Calculated properties

[ωB97X-D3(BJ)] gas-phase protolysis Cu(P(CH3)3)(acac) + HCl → Cu(P(CH3)3)Cl + Hacac, Hacac: acetylacetone (enol), acac: acetylacetonate: length of the newly formed Cu–Cl bond in the first product = 2.11 Å, first-product Mayer bond order for the newly created Cu–Cl bond = 0.97, Cu Hirshfeld charge (first product) = 0.21 e, d(H–O) of the new bond in the second product = 1.01 Å, MBO of the newly formed H–O bond in product 2 = 0.86